Calculated properties

amorphous SiO2 surface with an OH density of 4.1 nm⁻², reaction O-H* + ZnEt2 → O-ZnEt* + C2H6 (ZnEt2 = diethylzinc) at a full inhibitor layer of (dimethylamino)trimethylsilane (bound by SiMe3(NMe2) + H* → SiC3H9* + C2H7N; 2.8 per nm²), less one molecule per cell,, 1.45 nm² cell, gas at 10 Pa; transition-state theory on HSE06-D3(BJ)//r2SCAN+rVV10 (remark: not checked against measurements; one patch of a glass that a learned potential made; the slab has a lower form; with estimated vibrations); log10 of the net rate per site in s⁻¹, ignoring competing reactions (150 °C) -2.9; log10 of the net rate per site in s⁻¹, ignoring competing reactions (250 °C) -2.5; log10 of the net rate per site in s⁻¹, ignoring competing reactions (350 °C) -2.2
a-Si3N4 with 4.3 NH2/nm² and 4.3 NH/nm², reaction C2F3O2* + H2 → CF3COOH + H* at a full inhibitor layer of CF3COOH (bound by CF3COOH + NH2* → C2O2F3* + NH3; 3.4 per nm²), 1.16 nm² cell, gas at 10 Pa; transition-state theory on optB88-vdW//r2SCAN+rVV10 (remark: r2SCAN+rVV10 missed its lab check on layers' densities and losses; its edge-sharing tetrahedra may be unusually reactive; one patch of a glass that a learned potential made; the loss may only thin the layer; the slab has a lower form); log10 of the net rate per site in s⁻¹, ignoring competing reactions (150 °C) -20.3; log10 of the net rate per site in s⁻¹, ignoring competing reactions (250 °C) -16.0; log10 of the net rate per site in s⁻¹, ignoring competing reactions (350 °C) -13.0; log10 of the net rate per site in s⁻¹, ignoring competing reactions (450 °C) -10.9
clean (110) surface of molybdenum, reaction SiMe(NMe2)3 → C7H20N3Si* + H* (by C-H scission; SiMe(NMe2)3 = tris(dimethylamino)(methyl)silane), 1.12 nm² cell, gas at 10 Pa; transition-state theory on r2SCAN+rVV10 (remark: this method missed its lab check on sticking probabilities; assumes that the H is carried off; with estimated vibrations); log10 of the net rate per site in s⁻¹, ignoring competing reactions (150 °C) 4.3; log10 of the net rate per site in s⁻¹, ignoring competing reactions (250 °C) 4.2; log10 of the net rate per site in s⁻¹, ignoring competing reactions (350 °C) 4.2; log10 of the net rate per site in s⁻¹, ignoring competing reactions (450 °C) 4.1
clean (110) surface of tungsten, reaction MoCl5 → MoCl4* + Cl* at a full inhibitor layer of 2,2,6,6-tetramethyl-3,5-heptanedione (enol) (bound by Hthd → C11H19O2* + ½ H2; 1.3 per nm²), less one molecule per cell,, 1.48 nm² cell, gas at 10 Pa; transition-state theory on optB88-vdW//r2SCAN+rVV10 (remark: not checked against measurements; an unconfirmed saddle; other bonds change too; with estimated vibrations); log10 of the net rate per site in s⁻¹, ignoring competing reactions (250 °C) 4.1; log10 of the net rate per site in s⁻¹, ignoring competing reactions (400 °C) 4.1; log10 of the net rate per site in s⁻¹, ignoring competing reactions (550 °C) 4.0
clean (0001) surface of ruthenium, reaction [C2H5O]* + RuCp2 → C5H5* + [C2H5O]Ru(C5H5) (RuCp2 = bis(cyclopentadienyl)ruthenium) at a full inhibitor layer of ethanol (bound by EtOH → C2H5O* + ½ H2; 5.7 per nm²), less one molecule per cell,, 1.57 nm² cell, gas at 10 Pa; transition-state theory on r2SCAN+rVV10 (remark: not checked against measurements; a lower path may exist; an inhibitor lifts off the surface, over an unknown barrier; from a constrained structure, not a true saddle; the separated products may be too high; with estimated vibrations); log10 of the net rate per site in s⁻¹, ignoring competing reactions (150 °C) -13.7; log10 of the net rate per site in s⁻¹, ignoring competing reactions (250 °C) -11.2; log10 of the net rate per site in s⁻¹, ignoring competing reactions (350 °C) -9.4
amorphous HfO2 surface with an OH density of 6.7 nm⁻², reaction O-H* + HfCp(NMe2)3 → O-Hf(C5H5)(NMe2)2* + HNMe2 (HfCp(NMe2)3 = (cyclopentadienyl)tris(dimethylamido)hafnium) at a full inhibitor layer of 2,2,6,6-tetramethyl-3,5-heptanedione (enol) (bound by Hthd + OH* → C11H19O2* + H2O; 1.7 per nm²), 1.19 nm² cell, gas at 10 Pa; transition-state theory on r2SCAN+rVV10 (remark: not checked against measurements; from a constrained structure, not a true saddle; one patch of a glass that a learned potential made; the final products' energy is unknown; with estimated vibrations); log10 of the net rate per site in s⁻¹, ignoring competing reactions (150 °C) -50.7; log10 of the net rate per site in s⁻¹, ignoring competing reactions (250 °C) -42.4; log10 of the net rate per site in s⁻¹, ignoring competing reactions (350 °C) -36.8
amorphous Al2O3 surface with an OH density of 7.2 nm⁻², reaction C6H13S* + H2 → HexSH + H* at a full inhibitor layer of hexanethiol (bound by HexSH + OH* → C6H13S* + H2O; 4.5 per nm²), 1.11 nm² cell, gas at 10 Pa; transition-state theory on ωB97M-V//r2SCAN+rVV10 (remark: r2SCAN+rVV10 missed its lab check on layers' densities and losses; an upper limit; one patch of a glass that a learned potential made; the slab has a lower form); log10 of the net rate per site in s⁻¹, ignoring competing reactions (150 °C) -19.9; log10 of the net rate per site in s⁻¹, ignoring competing reactions (250 °C) -15.5; log10 of the net rate per site in s⁻¹, ignoring competing reactions (350 °C) -12.6; log10 of the net rate per site in s⁻¹, ignoring competing reactions (450 °C) -10.5
clean (111) surface of copper, reaction RuCp2 → C10H9Ru* + H* (by C-H scission; RuCp2 = bis(cyclopentadienyl)ruthenium) at a full inhibitor layer of butylphosphonic acid (bound by BuPO3H2 → PC4H10O3* + ½ H2; 5.4 per nm²), 1.48 nm² cell, gas at 10 Pa; transition-state theory on optB88-vdW//r2SCAN+rVV10 (remark: not checked against measurements; a surface atom is drawn up, over an unknown barrier; an inhibitor lifts off the surface, over an unknown barrier; from a constrained structure, not a true saddle; includes a rearrangement of the surface; the final products' energy is unknown; the inhibitors move aside, over an unknown barrier; with estimated vibrations); log10 of the net rate per site in s⁻¹, ignoring competing reactions (150 °C) -35.9; log10 of the net rate per site in s⁻¹, ignoring competing reactions (250 °C) -29.0; log10 of the net rate per site in s⁻¹, ignoring competing reactions (350 °C) -24.2
bare TiN(100), reaction C5H13O2Si* → C3H7* + C2H6O2Si* at a full inhibitor layer of trimethoxy(propyl)silane (bound by Si(nPr)(OMe)3 → SiC5H13O2* + CH3O*; 1.7 per nm²), 1.78 nm² cell; transition-state theory on r2SCAN+rVV10 (remark: this method missed its lab check on layers' densities and losses; an unconfirmed saddle; the product can fall back, so it assumes a further step that takes 1 s; the products may lie far above their lowest places; the saddle may be that of another motion; with estimated vibrations); log10 of the net rate per site in s⁻¹, ignoring competing reactions (150 °C) -19.1; log10 of the net rate per site in s⁻¹, ignoring competing reactions (250 °C) -15.4; log10 of the net rate per site in s⁻¹, ignoring competing reactions (350 °C) -13.0; log10 of the net rate per site in s⁻¹, ignoring competing reactions (450 °C) -11.2